Relaxed structures from a DFT study of interstitial Mg at the threading edge (a-type) dislocation in AlN (P63mc)

They can include metastable forms and reference structures, such as a clean host or a free molecule. Learned potentials proposed many of the starting structures, and made any amorphous part.

The defect in the perfect supercell (Al336MgN336, charge +1, net moment 1 μB), relaxed in r2SCAN:
673
Lattice="17.088 -18.8346 0 20.1949 18.8346 0 0 0 9.9566" pbc="T T T"
N 17.088 -15.318 0.115
Al 15.502 -14.327 0.071
Al 18.674 -14.326 0.071
Mg 17.088 -18.124 0.792
N 1.523 -0.81 1.816
N 35.759 -0.81 1.815
N 21.775 -14.343 1.89
N 10.867 -11.654 1.889
N 17.088 -11.651 1.892
N 23.309 -11.654 1.89
N 13.969 -11.643 1.89
N 20.207 -11.642 1.89
N 9.317 -8.966 1.883
N 12.422 -8.96 1.887
N 15.533 -8.963 1.891
N 18.643 -8.962 1.891
N 21.754 -8.96 1.887
N 24.859 -8.965 1.884
N 7.766 -6.276 1.88
N 10.872 -6.274 1.883
N 13.981 -6.274 1.885
N 17.088 -6.274 1.886
N 20.196 -6.274 1.885
N 23.304 -6.273 1.883
N 26.409 -6.276 1.881
N 29.516 -6.277 1.878
N 6.214 -3.586 1.876
N 9.322 -3.585 1.881
N 12.429 -3.585 1.882
N 15.535 -3.584 1.883
N 18.642 -3.584 1.883
N 21.748 -3.584 1.882
N 24.855 -3.585 1.881
N 27.961 -3.586 1.879
N 31.068 -3.586 1.875
N 4.662 -0.892 1.881
N 7.771 -0.895 1.882
N 10.878 -0.895 1.882
N 13.983 -0.894 1.881
N 17.089 -0.894 1.881
N 20.194 -0.894 1.881
N 23.3 -0.894 1.881
N 26.405 -0.895 1.881
N 29.512 -0.896 1.881
N 32.621 -0.892 1.881
N 3.116 1.8 1.897
N 6.229 1.8 1.886
N 9.329 1.796 1.883
N 12.432 1.796 1.881
N 15.537 1.796 1.88
N 18.641 1.796 1.88
N 21.746 1.796 1.88
N 24.85 1.796 1.881
N 27.954 1.796 1.882
N 31.053 1.799 1.885
N 34.166 1.8 1.897
N 7.781 4.489 1.886
N 10.881 4.487 1.882
N 13.985 4.487 1.88
N 17.089 4.487 1.879
N 20.194 4.487 1.879
N 23.298 4.487 1.88
N 26.401 4.487 1.882
N 29.502 4.489 1.886
N 32.596 4.491 1.89
N 9.326 7.178 1.884
N 12.431 7.177 1.88
N 15.536 7.177 1.878
N 18.641 7.177 1.877
N 21.747 7.177 1.878
N 24.852 7.177 1.88
N 27.957 7.178 1.883
N 10.876 9.868 1.881
N 13.982 9.867 1.878
N 17.089 9.868 1.876
N 20.194 9.868 1.876
N 23.3 9.868 1.877
N 26.406 9.867 1.88
N 15.536 12.559 1.875
N 18.642 12.562 1.873
N 21.747 12.562 1.874
N 24.853 12.559 1.876
N 17.094 15.259 1.87
N 20.195 15.265 1.876
N 23.295 15.259 1.871
Al 17.088 -15.279 2.046
N 15.467 -14.31 1.996
N 18.709 -14.31 1.996
Al 3.111 -1.786 2.447
Al 34.172 -1.786 2.447
N 17.088 -17.1 2.482
Al 13.936 -15.23 2.502
Al 20.241 -15.23 2.502
Al 12.42 -12.545 2.481
Al 15.525 -12.514 2.502
Al 18.652 -12.514 2.502
Al 21.756 -12.544 2.481
Al 10.871 -9.859 2.476
Al 13.975 -9.85 2.48
Al 17.089 -9.853 2.482
Al 23.306 -9.858 2.476
Al 26.411 -9.863 2.472
Al 20.202 -9.85 2.48
Al 9.322 -7.173 2.471
Al 12.427 -7.167 2.475
Al 15.535 -7.167 2.477
Al 18.642 -7.167 2.477
Al 21.75 -7.167 2.475
Al 24.855 -7.171 2.472
Al 27.96 -7.175 2.47
Al 4.667 -4.486 2.464
Al 7.774 -4.485 2.469
Al 10.878 -4.482 2.471
Al 13.984 -4.48 2.473
Al 17.089 -4.48 2.474
Al 20.195 -4.48 2.473
Al 23.3 -4.48 2.472
Al 26.404 -4.484 2.47
Al 29.509 -4.487 2.467
Al 6.226 -1.797 2.471
Al 9.33 -1.793 2.471
Al 12.433 -1.792 2.471
Al 15.537 -1.791 2.471
Al 18.642 -1.791 2.471
Al 21.746 -1.791 2.471
Al 24.85 -1.792 2.471
Al 27.953 -1.795 2.47
Al 31.056 -1.798 2.47
Al 4.694 0.905 2.473
Al 7.785 0.899 2.474
Al 10.884 0.899 2.472
Al 13.986 0.899 2.471
Al 17.09 0.899 2.47
Al 20.193 0.899 2.47
Al 23.297 0.898 2.47
Al 26.399 0.898 2.471
Al 29.498 0.898 2.473
Al 32.589 0.904 2.473
Al 6.236 3.597 2.481
Al 9.333 3.591 2.474
Al 12.434 3.589 2.471
Al 15.537 3.589 2.469
Al 18.641 3.588 2.469
Al 21.745 3.588 2.469
Al 24.848 3.589 2.47
Al 27.95 3.59 2.473
Al 31.047 3.596 2.48
Al 7.775 6.284 2.476
Al 10.879 6.281 2.472
Al 13.983 6.279 2.469
Al 17.088 6.278 2.468
Al 20.194 6.278 2.468
Al 23.299 6.279 2.469
Al 26.404 6.28 2.471
Al 29.508 6.283 2.475
Al 12.427 8.969 2.469
Al 15.534 8.968 2.467
Al 18.64 8.967 2.466
Al 21.747 8.967 2.466
Al 24.854 8.968 2.468
Al 27.961 8.971 2.471
Al 13.977 11.657 2.467
Al 17.086 11.656 2.465
Al 20.194 11.656 2.464
Al 23.303 11.657 2.465
Al 26.411 11.658 2.468
Al 15.527 14.348 2.463
Al 18.639 14.346 2.464
Al 21.75 14.346 2.464
Al 20.195 17.047 2.461
Al 1.689 0.909 2.68
Al 35.593 0.909 2.68
N 3.114 -1.809 4.348
N 34.168 -1.809 4.347
N 13.934 -15.261 4.385
N 20.242 -15.261 4.385
N 12.424 -12.551 4.384
N 21.752 -12.551 4.384
N 15.526 -12.506 4.382
N 18.651 -12.505 4.383
N 10.872 -9.861 4.376
N 17.088 -9.852 4.383
N 23.304 -9.861 4.376
N 26.41 -9.864 4.372
N 13.975 -9.85 4.38
N 20.202 -9.85 4.38
N 9.322 -7.173 4.371
N 12.427 -7.167 4.374
N 15.535 -7.167 4.376
N 18.643 -7.167 4.376
N 21.75 -7.167 4.374
N 24.855 -7.172 4.372
N 27.96 -7.175 4.369
N 4.669 -4.491 4.36
N 7.772 -4.485 4.368
N 10.877 -4.481 4.371
N 13.983 -4.48 4.373
N 17.089 -4.48 4.373
N 20.195 -4.48 4.373
N 23.301 -4.48 4.371
N 26.406 -4.484 4.37
N 29.51 -4.486 4.367
N 6.223 -1.798 4.368
N 9.327 -1.794 4.37
N 12.432 -1.792 4.371
N 15.536 -1.791 4.371
N 18.642 -1.791 4.371
N 21.747 -1.791 4.37
N 24.852 -1.792 4.37
N 27.955 -1.795 4.369
N 31.06 -1.798 4.368
N 4.692 0.894 4.373
N 7.783 0.896 4.373
N 10.882 0.897 4.371
N 13.985 0.899 4.37
N 17.089 0.899 4.37
N 20.194 0.899 4.369
N 23.298 0.899 4.37
N 26.401 0.897 4.37
N 29.499 0.895 4.372
N 32.59 0.894 4.372
N 6.232 3.589 4.381
N 9.33 3.589 4.374
N 12.433 3.589 4.37
N 15.537 3.589 4.369
N 18.641 3.589 4.368
N 21.746 3.589 4.369
N 24.85 3.589 4.37
N 27.952 3.588 4.373
N 31.051 3.589 4.381
N 7.772 6.281 4.376
N 10.877 6.28 4.371
N 13.982 6.279 4.369
N 17.088 6.28 4.367
N 20.194 6.28 4.367
N 23.3 6.28 4.368
N 26.406 6.28 4.371
N 29.511 6.281 4.375
N 12.427 8.969 4.369
N 15.534 8.969 4.366
N 18.641 8.97 4.365
N 21.748 8.97 4.366
N 24.855 8.97 4.368
N 27.962 8.97 4.371
N 13.977 11.657 4.365
N 17.086 11.659 4.364
N 20.194 11.659 4.364
N 23.302 11.659 4.364
N 26.412 11.658 4.367
N 15.525 14.343 4.36
N 18.64 14.347 4.361
N 21.749 14.347 4.361
N 20.195 17.046 4.36
N 1.657 0.843 4.519
N 35.626 0.843 4.519
Al 17.088 -17.083 4.718
N 17.088 -15.222 4.745
Al 15.462 -14.297 4.904
Al 18.715 -14.297 4.904
Al 32.604 -0.9 4.949
Al 17.074 15.225 4.943
Al 20.194 15.227 4.949
Al 23.315 15.225 4.943
Al 21.779 -14.338 4.984
Al 10.867 -11.652 4.967
Al 23.31 -11.651 4.968
Al 13.969 -11.634 4.982
Al 17.088 -11.638 4.984
Al 20.208 -11.634 4.982
Al 9.319 -8.966 4.962
Al 12.423 -8.957 4.967
Al 15.533 -8.957 4.969
Al 18.644 -8.957 4.969
Al 21.754 -8.957 4.967
Al 24.858 -8.964 4.963
Al 7.771 -6.28 4.958
Al 10.875 -6.274 4.962
Al 13.982 -6.272 4.964
Al 17.089 -6.271 4.965
Al 20.196 -6.271 4.964
Al 23.303 -6.272 4.962
Al 26.406 -6.277 4.96
Al 29.511 -6.281 4.957
Al 6.224 -3.593 4.956
Al 9.328 -3.587 4.959
Al 12.432 -3.585 4.961
Al 15.537 -3.583 4.962
Al 18.642 -3.583 4.962
Al 21.747 -3.584 4.961
Al 24.852 -3.585 4.96
Al 27.955 -3.589 4.958
Al 31.058 -3.594 4.955
Al 1.578 -0.958 4.994
Al 35.705 -0.958 4.994
Al 4.678 -0.9 4.95
Al 7.781 -0.897 4.959
Al 10.883 -0.895 4.96
Al 13.986 -0.894 4.96
Al 17.09 -0.894 4.96
Al 20.194 -0.894 4.96
Al 23.297 -0.895 4.96
Al 26.4 -0.896 4.959
Al 29.501 -0.898 4.959
Al 3.185 1.811 5.016
Al 6.245 1.798 4.968
Al 9.337 1.797 4.963
Al 12.436 1.796 4.96
Al 15.538 1.795 4.959
Al 18.641 1.795 4.959
Al 21.745 1.795 4.959
Al 24.847 1.795 4.96
Al 27.946 1.796 4.962
Al 31.038 1.797 4.967
Al 34.098 1.81 5.016
Al 7.785 4.491 4.967
Al 10.883 4.487 4.962
Al 13.985 4.486 4.959
Al 17.089 4.485 4.958
Al 20.193 4.485 4.958
Al 23.297 4.485 4.959
Al 26.399 4.487 4.961
Al 29.498 4.49 4.967
Al 32.592 4.496 4.983
Al 9.326 7.179 4.963
Al 12.43 7.175 4.959
Al 15.535 7.174 4.957
Al 18.641 7.173 4.956
Al 21.747 7.173 4.957
Al 24.852 7.175 4.958
Al 27.957 7.177 4.962
Al 10.874 9.866 4.959
Al 13.979 9.862 4.956
Al 17.086 9.861 4.955
Al 20.194 9.86 4.955
Al 23.302 9.861 4.956
Al 26.409 9.863 4.958
Al 15.527 12.546 4.953
Al 18.639 12.545 4.953
Al 21.75 12.545 4.953
Al 24.861 12.547 4.954
N 17.088 -17.191 6.84
Al 17.088 -15.21 6.751
N 15.448 -14.295 6.81
N 18.728 -14.295 6.811
N 17.072 15.217 6.843
N 20.195 15.224 6.85
N 23.317 15.217 6.844
N 21.767 -14.348 6.881
N 10.868 -11.656 6.867
N 17.088 -11.658 6.883
N 23.308 -11.655 6.867
N 13.971 -11.643 6.88
N 20.206 -11.642 6.88
N 9.319 -8.967 6.862
N 12.423 -8.961 6.866
N 15.534 -8.964 6.869
N 18.642 -8.963 6.869
N 21.753 -8.96 6.867
N 24.858 -8.966 6.863
N 7.769 -6.279 6.858
N 10.874 -6.275 6.861
N 13.981 -6.274 6.864
N 17.088 -6.274 6.864
N 20.196 -6.274 6.864
N 23.303 -6.274 6.862
N 26.408 -6.277 6.859
N 29.513 -6.28 6.857
N 6.219 -3.591 6.856
N 9.324 -3.586 6.859
N 12.43 -3.585 6.861
N 15.536 -3.584 6.861
N 18.642 -3.584 6.861
N 21.748 -3.585 6.861
N 24.854 -3.585 6.859
N 27.958 -3.587 6.858
N 31.063 -3.592 6.856
N 1.58 -0.987 6.88
N 35.703 -0.987 6.88
N 4.674 -0.899 6.853
N 7.777 -0.896 6.859
N 10.88 -0.895 6.86
N 13.984 -0.895 6.86
N 17.089 -0.894 6.86
N 20.194 -0.894 6.859
N 23.299 -0.895 6.859
N 26.403 -0.895 6.859
N 29.506 -0.897 6.858
N 32.609 -0.9 6.853
N 3.147 1.799 6.894
N 6.23 1.793 6.869
N 9.33 1.796 6.862
N 12.433 1.796 6.86
N 15.537 1.796 6.859
N 18.641 1.796 6.858
N 21.746 1.796 6.858
N 24.85 1.796 6.859
N 27.953 1.795 6.862
N 31.053 1.793 6.869
N 34.136 1.799 6.894
N 7.778 4.487 6.866
N 10.88 4.486 6.861
N 13.984 4.486 6.858
N 17.089 4.486 6.857
N 20.194 4.486 6.857
N 23.298 4.486 6.858
N 26.402 4.486 6.86
N 29.505 4.486 6.866
N 32.604 4.486 6.881
N 9.325 7.177 6.862
N 12.43 7.175 6.859
N 15.535 7.175 6.857
N 18.641 7.175 6.856
N 21.747 7.175 6.856
N 24.853 7.175 6.858
N 27.958 7.176 6.862
N 10.875 9.866 6.859
N 13.98 9.862 6.856
N 17.087 9.863 6.854
N 20.194 9.863 6.854
N 23.301 9.863 6.855
N 26.409 9.863 6.858
N 15.528 12.545 6.852
N 18.639 12.547 6.853
N 21.75 12.547 6.853
N 24.86 12.545 6.853
Al 1.627 0.816 7.33
Al 35.656 0.816 7.329
Al 9.325 -7.175 7.45
Al 27.958 -7.176 7.448
Al 4.68 -4.506 7.442
Al 7.778 -4.488 7.447
Al 10.88 -4.482 7.45
Al 26.403 -4.484 7.448
Al 29.504 -4.489 7.446
Al 3.162 -1.845 7.43
Al 6.236 -1.799 7.444
Al 9.333 -1.794 7.449
Al 12.434 -1.792 7.45
Al 15.538 -1.791 7.45
Al 18.642 -1.791 7.45
Al 21.746 -1.791 7.449
Al 24.849 -1.792 7.449
Al 27.95 -1.795 7.448
Al 31.047 -1.8 7.444
Al 34.121 -1.846 7.43
Al 13.986 0.898 7.449
Al 17.09 0.898 7.448
Al 20.193 0.898 7.448
Al 23.296 0.898 7.449
Al 26.398 0.898 7.45
Al 12.434 3.589 7.449
Al 15.537 3.588 7.448
Al 18.641 3.588 7.447
Al 21.745 3.588 7.447
Al 24.849 3.588 7.449
Al 13.982 6.278 7.448
Al 17.088 6.277 7.446
Al 20.194 6.277 7.446
Al 23.299 6.277 7.447
Al 26.405 6.279 7.45
Al 12.426 8.966 7.448
Al 15.532 8.965 7.445
Al 18.64 8.964 7.444
Al 21.748 8.965 7.445
Al 24.856 8.966 7.447
Al 27.963 8.968 7.45
Al 17.082 11.649 7.442
Al 20.194 11.65 7.442
Al 23.306 11.65 7.443
Al 13.973 11.65 7.445
Al 26.416 11.652 7.446
Al 15.515 14.328 7.441
Al 18.633 14.331 7.437
Al 21.756 14.331 7.437
Al 20.195 16.995 7.445
Al 13.976 -15.224 7.472
Al 20.2 -15.224 7.473
Al 12.421 -12.547 7.461
Al 15.525 -12.548 7.465
Al 18.652 -12.548 7.465
Al 21.756 -12.546 7.461
Al 10.873 -9.861 7.454
Al 13.978 -9.852 7.46
Al 17.089 -9.858 7.461
Al 20.2 -9.851 7.461
Al 23.304 -9.859 7.455
Al 26.409 -9.864 7.451
Al 12.428 -7.168 7.454
Al 15.536 -7.169 7.455
Al 18.642 -7.168 7.455
Al 21.75 -7.167 7.454
Al 24.854 -7.172 7.451
Al 13.985 -4.481 7.451
Al 17.089 -4.48 7.452
Al 20.194 -4.48 7.452
Al 23.299 -4.481 7.45
Al 4.694 0.894 7.469
Al 7.786 0.897 7.453
Al 10.884 0.898 7.45
Al 29.497 0.896 7.453
Al 32.589 0.893 7.468
Al 6.231 3.592 7.46
Al 9.332 3.59 7.453
Al 27.951 3.59 7.452
Al 31.052 3.591 7.459
Al 7.773 6.283 7.455
Al 10.878 6.28 7.45
Al 29.51 6.281 7.454
Al 17.088 -16.62 8.809
N 9.323 -7.174 9.35
N 27.959 -7.175 9.347
N 4.673 -4.495 9.343
N 7.774 -4.486 9.347
N 10.878 -4.483 9.349
N 23.3 -4.482 9.35
N 26.405 -4.484 9.348
N 29.509 -4.486 9.345
N 3.163 -1.825 9.328
N 6.229 -1.795 9.345
N 9.328 -1.793 9.349
N 12.432 -1.792 9.349
N 15.536 -1.791 9.349
N 18.642 -1.791 9.349
N 21.747 -1.792 9.349
N 24.851 -1.792 9.348
N 27.954 -1.794 9.348
N 31.053 -1.796 9.345
N 34.119 -1.825 9.328
N 1.494 0.915 9.284
N 10.878 0.898 9.35
N 13.984 0.899 9.348
N 17.089 0.899 9.348
N 20.194 0.899 9.348
N 23.299 0.899 9.348
N 26.405 0.898 9.349
N 35.789 0.915 9.283
N 12.431 3.589 9.349
N 15.536 3.589 9.347
N 18.641 3.589 9.347
N 21.747 3.589 9.347
N 24.852 3.589 9.348
N 10.876 6.279 9.35
N 13.982 6.279 9.347
N 17.088 6.28 9.346
N 20.194 6.28 9.346
N 23.3 6.28 9.347
N 26.407 6.279 9.349
N 12.426 8.968 9.347
N 15.534 8.97 9.345
N 18.641 8.97 9.344
N 21.748 8.97 9.345
N 24.855 8.97 9.346
N 27.963 8.969 9.35
N 13.976 11.656 9.345
N 17.086 11.66 9.343
N 20.195 11.661 9.342
N 23.303 11.66 9.344
N 26.413 11.656 9.346
N 15.522 14.339 9.342
N 18.639 14.354 9.34
N 21.75 14.354 9.341
N 13.988 -15.243 9.375
N 20.188 -15.243 9.376
N 12.425 -12.555 9.361
N 15.534 -12.566 9.37
N 18.642 -12.566 9.371
N 21.751 -12.554 9.361
N 10.874 -9.864 9.354
N 13.981 -9.86 9.359
N 17.088 -9.865 9.36
N 20.195 -9.86 9.359
N 23.302 -9.863 9.354
N 26.409 -9.865 9.35
N 12.429 -7.171 9.353
N 15.536 -7.172 9.355
N 18.642 -7.171 9.355
N 21.749 -7.171 9.353
N 24.854 -7.173 9.35
N 13.983 -4.482 9.351
N 17.089 -4.481 9.351
N 20.195 -4.481 9.351
N 4.649 0.896 9.367
N 7.77 0.897 9.353
N 29.513 0.896 9.352
N 32.633 0.896 9.367
N 6.22 3.587 9.358
N 9.326 3.588 9.352
N 27.957 3.588 9.351
N 31.063 3.586 9.357
N 7.769 6.28 9.354
N 29.514 6.279 9.354
N 20.195 17.052 9.351
Al 1.637 -0.955 9.825
Al 35.646 -0.955 9.825
Al 21.762 -14.343 9.95
Al 10.87 -11.655 9.946
Al 13.977 -11.65 9.949
Al 23.307 -11.654 9.946
Al 20.2 -11.649 9.949
Al 9.321 -8.968 9.94
Al 12.427 -8.963 9.945
Al 15.536 -8.963 9.948
Al 18.642 -8.963 9.948
Al 21.751 -8.962 9.945
Al 24.856 -8.965 9.941
Al 7.772 -6.28 9.937
Al 10.877 -6.276 9.94
Al 13.983 -6.274 9.942
Al 17.089 -6.273 9.943
Al 20.195 -6.273 9.942
Al 23.301 -6.274 9.94
Al 26.406 -6.277 9.938
Al 29.51 -6.282 9.935
Al 6.227 -3.592 9.934
Al 9.329 -3.587 9.938
Al 12.432 -3.585 9.939
Al 15.537 -3.584 9.94
Al 18.642 -3.584 9.94
Al 21.747 -3.584 9.939
Al 24.851 -3.585 9.938
Al 27.954 -3.588 9.937
Al 31.055 -3.593 9.933
Al 4.697 -0.896 9.942
Al 7.784 -0.896 9.939
Al 10.883 -0.895 9.939
Al 13.986 -0.895 9.939
Al 17.09 -0.894 9.938
Al 20.194 -0.895 9.938
Al 23.297 -0.895 9.938
Al 26.4 -0.895 9.938
Al 29.498 -0.897 9.939
Al 32.585 -0.897 9.941
Al 3.084 1.802 9.941
Al 6.223 1.8 9.945
Al 9.33 1.797 9.94
Al 12.434 1.796 9.938
Al 15.537 1.796 9.937
Al 18.641 1.795 9.937
Al 21.745 1.795 9.937
Al 24.849 1.795 9.938
Al 27.953 1.796 9.94
Al 31.06 1.799 9.945
Al 34.199 1.802 9.941
Al 7.777 4.489 9.944
Al 10.881 4.487 9.94
Al 13.985 4.485 9.937
Al 17.089 4.485 9.936
Al 20.194 4.485 9.936
Al 23.298 4.485 9.937
Al 26.402 4.486 9.939
Al 29.506 4.488 9.943
Al 32.609 4.491 9.949
Al 9.324 7.178 9.941
Al 12.429 7.175 9.938
Al 15.535 7.174 9.935
Al 18.641 7.174 9.935
Al 21.747 7.174 9.935
Al 24.853 7.174 9.937
Al 27.959 7.176 9.94
Al 10.873 9.866 9.938
Al 13.978 9.861 9.935
Al 17.087 9.861 9.933
Al 20.194 9.861 9.933
Al 23.302 9.862 9.934
Al 26.41 9.862 9.937
Al 15.526 12.544 9.933
Al 18.639 12.548 9.93
Al 21.75 12.548 9.93
Al 24.863 12.544 9.934
Al 17.068 15.216 9.931
Al 20.195 15.232 9.936
Al 23.321 15.216 9.932
Al 17.088 -11.656 9.951
